Computed values

crystal & case & method & remark & result \\
\hline
Al-doped Si (Fd-3m, 3.9×10²⁰ cm⁻³, 0.781 at.% substitutional Al) & periodic array of neutral dopants, at the undoped r2SCAN lattice, no spin-orbit coupling & r2SCAN & not checked against measurements & doping-induced valence band edge shift (aligned at the host cores) 0.081 eV; spectral weight retained by the valence band edge 92 %; proportion of the VBM wavefunction residing on Al 2.5 %; CBM energy of the doped crystal relative to the pristine CBM, after alignment at the host cores 0.027 eV; Bloch spectral weight of the CB edge 99 %; Al contribution to the conduction band minimum 0.4 % \\
tin-doped 4H-SiC (P6_3mc) with [Sn_Si] = 3.8×10²⁰ cm⁻³ (0.781% of that sublattice) & periodic array of neutral dopants, site beside 4 C (hexagonal), at the undoped r2SCAN lattice, site symmetry 3m, no spin-orbit coupling & LAK on r2SCAN geometries & not checked against measurements; another form is close in energy, and other methods may prefer it & doping-induced valence band edge shift (aligned at the host cores) 0.005 eV; spectral weight retained by the valence band edge 98 %; proportion of the VBM wavefunction residing on Sn 1.1 %; CBM energy of the doped crystal relative to the pristine CBM, after alignment at the host cores 0.001 eV; Bloch spectral weight of the CB edge 99 %; Sn contribution to the conduction band minimum 0.8 % \\